According to DFT-LDA, InVO4 (Cmmm) has a heat of formation of -2.26 eV per atom.